DFT results

When the reaction RuO4 → RuO3* + O* at a full inhibitor layer of butyltrihydroxysilane (bound by Si(nBu)(OH)3 → SiC4H11O3* + ½ H2; 5.6 per nm²) on clean (100) surface of TiN (supercell area of 1.78 nm²) is calculated with rev-vdW-DF2//r2SCAN+rVV10 (remark: not checked against measurements; from a constrained structure, not a true saddle), the transition-state energy relative to the separated reactants is 3.21 eV, the activation energy from the adsorbed state is 3.70 eV and the ETS(inhibited) − ETS(uninhibited), each at its best site is 8.83 eV.
When the reaction [C4H9S]* + Zr(NMe2)4 → NMe2* + [C4H9S]Zr(NMe2)3 (Zr(NMe2)4 = tetrakis(dimethylamido)zirconium) at a full inhibitor layer of butanethiol (bound by BuSH → C4H9S* + ½ H2; 6.1 per nm²) on W(110) (clean surface) (supercell area of 1.48 nm²) is calculated with optB88-vdW//r2SCAN+rVV10 (remark: not checked against measurements; an inhibitor lifts off the surface, over an unknown barrier; from a constrained structure, not a true saddle), the transition-state energy relative to the separated reactants is 7.21 eV and the activation energy from the adsorbed state is 7.89 eV.
When the reaction O-H* + Mo(MeCp)(CO)2(NO) → O-Mo(CO)2(NO)* + MeCpH (Mo(MeCp)(CO)2(NO) = dicarbonyl(methylcyclopentadienyl)(nitrosyl)molybdenum) at a full inhibitor layer of bis(dimethylamino)dimethylsilane (bound by SiMe2(NMe2)2 + H* → SiC4H12N* + C2H7N; 2.1 per nm²), less one molecule per cell, on amorphous SiO2 surface with an OH density of 4.1 nm⁻² (supercell area of 1.45 nm²) is calculated with ωB97M-V//r2SCAN+rVV10 (remark: not checked against measurements; a higher saddle may lie on the way; an unconfirmed saddle; one patch of a glass that a learned potential made; the reference layer relaxed to a lower form; the slab has a lower form), the transition-state energy relative to the separated reactants is 1.03 eV, the activation energy from the adsorbed state is 1.91 eV and the ETS(inhibited) − ETS(uninhibited), each at its best site is 0.29 eV.
We ran optB88-vdW//r2SCAN+rVV10 on the reaction Hf(MeCp)2Me2 → C14H19Hf* + H* (by C-H scission; Hf(MeCp)2Me2 = dimethylbis(methylcyclopentadienyl)hafnium) at a full inhibitor layer of butanethiol (bound by BuSH → C4H9S* + ½ H2; 6.1 per nm²) on Cu(111) (clean surface) (supercell area of 1.48 nm²) (remark: not checked against measurements; a surface atom is drawn up, over an unknown barrier; from a constrained structure, not a true saddle) and found that its transition-state energy relative to the separated reactants is 3.12 eV, its activation energy from the adsorbed state is 3.80 eV and its ETS(inhibited) − ETS(uninhibited), each at its best site is 2.63 eV.